DFT results

Formula	Space group	System	Functional	Remark	Result	experiment
monoclinic Y<sub>2</sub>Sc<sub>5</sub>AlN<sub>8</sub>	C2/m	-	r²SCAN+D3(BJ)	-	calculated largest gap near E<sub>F</sub> 0.583 eV; calculated occupied-unoccupied gap 0.583 eV	-
tetragonal Sc<sub>3</sub>Ni<sub>2</sub>Ga	P4/mmm	(110) face, 4.5 Å film	LDA	doubtful: it includes the strain energy of another functional's geometry	γ<sub>surf</sub> 1.45 J/m^2	-
GaAl4Sb5	I-4	neutral Cu interstitial, 30-atom cell, from the pure elements	PBEsol	-	defect formation enthalpy ΔH<sub>f</sub> 1.44 eV	-
rhombohedral GaAl<sub>6</sub>As<sub>6</sub>Sb	R3m	-	HSE06	-	calculated largest gap near E<sub>F</sub> 1.005 eV; calculated occupied-unoccupied gap 1.005 eV	-
monoclinic Hf<sub>3</sub>Se<sub>4</sub>Te<sub>2</sub>	C2/m	nanosheet, 1 layer	optB88-vdW	-	ionization potential (IP) 5.21 eV	-
monoclinic Y<sub>3</sub>Sc<sub>2</sub>AlIn<sub>2</sub>N<sub>8</sub>	P2/m	-	PBEsol	-	E<sub>form</sub> -1.25 eV per atom	-
Rb2ThSnS4	P2/m	neutral Th interstitial, 32-atom cell, from the pure elements	r²SCAN+D3(BJ)	-	defect formation enthalpy ΔH<sub>f</sub> -0.97 eV	-
rhombohedral In<sub>8</sub>P<sub>3</sub>As<sub>4</sub>Sb	R3m	neutral indium vacancy (V<sub>In</sub>) (site 8 of 8), 48-atom cell, from the pure elements	PBEsol	doubtful	defect formation enthalpy ΔH<sub>f</sub> 3.97 eV	-
orthorhombic Pb<sub>5</sub>SnSe<sub>6</sub>	Amm2	-	r²SCAN+rVV10	doubtful	harmonic mean of the directional hole effective masses 0.230 m_e	-
Be2Ru	P63/mmc	(10-10) surface, 7.5 Å film	r2SCAN	-	calculated bandgap 0.00 eV	bulk Be2Ru (phase not stated): band gap 0 eV (a metal, no gap)
tetragonal lithium oxide	P4<sub>2</sub>/mnm	(110) face, 9.1 Å film	optB88-vdW	-	ionization potential (IP) 3.12 eV	-
monoclinic CdHgSe<sub>2</sub>	Cm	(010) face, 4.3 Å film	rev-vdW-DF2	-	CBM depth below vacuum 3.98 eV	-
tetragonal TiFe<sub>2</sub>Al<sub>5</sub>	I4/mmm	cadmium atom occupying an aluminum lattice site (Cd<sub>Al</sub>) (13-fold site), 1 in 20	r2SCAN	-	average DOS within approximately ±0.4 eV of the Fermi level 0.464 states/eV per atom; spin polarisation near the Fermi level -42.45 %; net spin magnetic moment per cell 17.94 Bohr magnetons; largest local spin magnetic moment μ<sub>spin</sub> 2.562 Bohr magnetons	-
tetragonal ZrOTe	P4/nmm	selenium atom occupying a tellurium lattice site (Se<sub>Te</sub>), 1 in 8	PET-OMat-S (machine-learned potential)	doubtful: it includes the strain energy of another functional's geometry	substitutional energy -0.73 eV	-
monoclinic Y<sub>4</sub>SbBi<sub>3</sub>	P2/c	-	MN15-L	doubtful	average DOS within approximately ±0.4 eV of the Fermi level 0.148 states/eV per atom	-
vacancy-ordered double perovskite K2TiCl6	Fm-3m	(111) surface, 16.9 Å film	HISS	-	CBM depth below vacuum 4.08 eV	-